Computed values

Compound; System; Functional; Remark; Result
isolated slab with 8 metal-atom layers built from bulk P42/nmc Hf0.5Zr0.5O2 in the (110) orientation; indexed on a 3.6 × 3.6 × 5.2 Å cell, Hf and Zr in alternate planes, in-plane lattice relaxed, with areas as cut, bare; r2SCAN+rVV10; not checked against measurements; "effective coordination number (ECoN) of cation layer 1, counted from the surface (average of the two surfaces) 4.8; effective coordination number (ECoN) of cation layer 2, counted from the surface (average of the two surfaces) 6.3; effective coordination number (ECoN) of cation layer 3, counted from the surface (average of the two surfaces) 6.9; effective coordination number (ECoN) of cation layer 4, counted from the surface (average of the two surfaces) 7.0"
isolated slab with 4 metal-atom layers built from bulk P42/nmc HfO2 in the (110) orientation; 2 adsorbed H2O per face per 26 Å² surface unit cell, indices based on a 3.6 × 3.6 × 5.2 Å unit cell; r2SCAN+rVV10; not checked against measurements; "effective coordination number (ECoN) of cation layer 1, counted from the surface (average of the two surfaces) 7.6; effective coordination number (ECoN) of cation layer 2, counted from the surface (average of the two surfaces) 6.4"
isolated slab with 8 metal-atom layers built from bulk P42/nmc ZrO2 in the (112) orientation; indices based on a 3.6 × 3.6 × 5.2 Å unit cell, 1×2 in-plane supercell, no adsorbates; r2SCAN+rVV10; "not checked against measurements; it may have no barrier to the lower form; only metastable"; "layer-resolved ECoN, cation layer 1 from the higher-E_vac surface 5.1; layer-resolved ECoN, cation layer 2 from the higher-E_vac surface 5.9; layer-resolved ECoN, cation layer 3 from the higher-E_vac surface 6.7; layer-resolved ECoN, cation layer 4 from the higher-E_vac surface 6.8; layer-resolved ECoN, cation layer 5 from the higher-E_vac surface 6.5; layer-resolved ECoN, cation layer 6 from the higher-E_vac surface 6.8"